Compound, Theory, Remark, Result
La0.5Bi0.5Ga0.75In0.25O3–LaGaO3 heterointerface (substrate: La0.5Bi0.5Ga0.75In0.25O3(001)), a dielectric-dependent hybrid with spin–orbit coupling, -, VBO (La0.5Bi0.5Ga0.75In0.25O3 − LaGaO3) 0.710 eV; computed E_g(La0.5Bi0.5Ga0.75In0.25O3) 3.996 eV; computed E_g(LaGaO3) 5.623 eV
SrNbO3(010)/tetragonal PbTiO3(100) junction, r2SCAN+rVV10, this method failed a lab check: work of separation, work of separation 3.17 J/m2
I41md TaP(001) on P-1 HfZrO4(001) [baddeleyite (001)], r2SCAN+rVV10 with HSE06 band edges, this method failed a lab check: a barrier's change between two metals on one substrate, barrier height Φ_Bn 1.60 eV; barrier height Φ_Bp 3.76 eV
Ir2Si(100)/SrPd2(100) junction, r2SCAN+rVV10, -, work of separation 2.89 J/m2; shortest interatomic distance across the interface 2.47 angstrom; work function difference (Ir2Si minus SrPd2) 0.85 eV
I4/mcm Mo5Si3(100) on P213 OsSi(100), r2SCAN+rVV10 with HSE06 band edges, this method failed a lab check: a barrier's change between two metals on one substrate, barrier height Φ_Bn 0.71 eV; barrier height Φ_Bp 0.09 eV
I41/amd YPO4(100) on P63mc InN(10-10), r2SCAN+rVV10 with HSE06 band edges, -, VBO (YPO4 − InN) -2.24 eV; CBO (YPO4 − InN) 4.95 eV
InAsP (P fraction 0.5625)–AlAsSb (Sb fraction 0.375) heterointerface (substrate: InP(001)), HSE06 with spin–orbit coupling, -, CBO (AlAs0.625Sb0.375 − InAs0.4375P0.5625) 0.727 eV; VBO (InAs0.4375P0.5625 − AlAs0.625Sb0.375) -0.101 eV; computed E_g(InAs0.4375P0.5625) 0.896 eV; computed E_g(AlAs0.625Sb0.375) 1.523 eV
W(110) on TeO2(100) (paratellurite structure), r2SCAN+rVV10, the interface didn't stay intact; this method failed its lab check, work of separation 3.66 J/m2; work of adhesion (lesser of the work of separation and twice the metal surface energy) 3.66 J/m2; Young's contact angle 94 degrees
Ba2In2O5(100) contacted by ThSe(100), r2SCAN+rVV10 with HSE06 band edges, this method failed a lab check: a barrier's change between two metals on one substrate, barrier height Φ_Bn 1.65 eV; barrier height Φ_Bp 0.53 eV
HgZnSe (Hg fraction 0.125)–ZnSSe (Se fraction 0.6875) heterointerface (substrate: ZnSe(110)), HSE06 with spin–orbit coupling, -, CBO (ZnS0.3125Se0.6875 − Hg0.125Zn0.875Se) 0.241 eV; VBO (Hg0.125Zn0.875Se − ZnS0.3125Se0.6875) 0.296 eV; computed E_g(Hg0.125Zn0.875Se) 1.851 eV; computed E_g(ZnS0.3125Se0.6875) 2.388 eV
"Sc5Si3/Si(110) stack, with Se segregated at the interface", DFT (r2SCAN), -, interfacial energy 0.17 J/m2
InAlP (In fraction 0.375)–MgSSe (Se fraction 0.3125) heterointerface (substrate: Ge(110)), HSE06 with spin–orbit coupling, this method failed a lab check: barrier for electrons, CBO (MgS0.6875Se0.3125 − In0.375Al0.625P) 0.322 eV
Pm-3n Nb3Pt(110) on I-42d CuAlS2(110), r2SCAN+rVV10, this method failed a lab check: work of separation, work of separation 2.26 J/m2
Si–Si0.53125Ge0.4375Sn0.03125 heterointerface (substrate: Si(001)), HSE06 with spin–orbit coupling, -, CBO (Si0.53125Ge0.4375Sn0.03125 − Si) 0.147 eV; VBO (Si − Si0.53125Ge0.4375Sn0.03125) -0.578 eV; computed E_g(Si) 1.123 eV; computed E_g(Si0.53125Ge0.4375Sn0.03125) 0.691 eV
Pd(110)/SnO2(110) junction, r2SCAN+rVV10, this method failed a lab check: work of separation, work of separation 1.66 J/m2
a-HfSiO4/Ag3Hf interface, r2SCAN with HSE06 band edges, a learned potential made the glass; doubtful, barrier height Φ_Bp 4.982 eV
crystalline Zr on amorphous HfO2 with 4.5 O/nm² between them, DFT (r2SCAN), a learned potential made the glass; this method failed its lab check, effective workfunction Φ_eff 3.516 eV
RuSi(110)/Ca3PN(110) junction, r2SCAN+rVV10, -, work of separation 2.41 J/m2; shortest interatomic distance across the interface 1.73 angstrom; interface dipole potential step ΔV 3.54 eV
LuB2 on Cd2SeTe(110), r2SCAN with HSE06 band edges, this method failed its lab check, barrier height Φ_Bn -0.10 eV; barrier height Φ_Bp 1.20 eV
a-ZrO2/crystalline Tc3Nb interface, DFT (r2SCAN), a learned potential made the glass, separated-electrode WF 4.375 eV; rigid work of separation 3.126 J/m2
Pm-3m Sr3BiN(110) on Pnma CaTiO3(100), r2SCAN+rVV10, -, work of separation 0.86 J/m2; shortest interatomic distance across the interface 2.51 angstrom; interface dipole potential step ΔV -1.71 eV
TaPt2/4H-SiC(000-1) stack, DFT (r2SCAN), -, interfacial energy 1.57 J/m2
corundum-structured Al2O3(11−20)–Ru(0001) interface, r2SCAN+rVV10 with HSE06 band edges, -, barrier height Φ_Bn 3.60 eV
"Ta2Si on Si(001), with segregated Mg", DFT (r2SCAN), -, interfacial energy 1.39 J/m2